First-principles data

| crystal | case | method | remark | result |
|---|---|---|---|---|
| reaction Ru(C6H6)(chd)* → Ru(cyclo[CH2CHCHCHCHCH])(C6H6)* + H* on Ru(10-15) precovered with 1.2 chd per nm² | 1.69 nm² cell, chd: 1,3-cyclohexadiene | RPBE//rev-vdW-DF2 | DFT didn't follow the whole path | transition-state level on the energy profile, with the gas-phase reactant as zero 0.37 eV |
| N$_{2}$H$_{4}$* → 2 NH$_{2}$* on CO-precovered Mo(110) (12.5 CO/nm²) | 1.12 nm² cell | rev-vdW-DF2 | this method missed its lab check on clean surfaces' barriers; any barrier to entering the layer is left out | transition-state level on the energy profile, with the gas-phase reactant as zero -0.34 eV |
| reaction Ir(MeCp)(cod)* → Ir(cod)* + (MeCp)* on Ir(111) precovered with 5.0 O per nm² | 1.61 nm² cell, cod: 1,5-cyclooctadiene | RPBE//rev-vdW-DF2 | the barrier may be too high, as the path starts above the reactants' lowest state; any barrier to entering the layer is left out; the saddle is mainly another motion than the bond's breaking | transition-state level on the energy profile, with the gas-phase reactant as zero 2.13 eV |
| bond-breaking step RhCl(PF₃)₂* → Rh(PF₃)₂* + Cl* on zinc-precovered rhodium (111), 15.9 Zn nm⁻² | surface cell area 1.57 nm² | optB88-vdW//rev-vdW-DF2 | the same calculation in rev-vdW-DF2 missed its lab check on clean surfaces' barriers | transition-state level on the energy profile, with the gas-phase reactant as zero -2.66 eV; transition-state destabilisation relative to the clean surface, both energies referenced to the gas (positive = less stable) 0.68 eV |